Computed values

ordered Ba0.5Sr0.5SnN2 [I-4] was studied in DSH+SOC, where its calculated energy band gap equals 2.68 eV.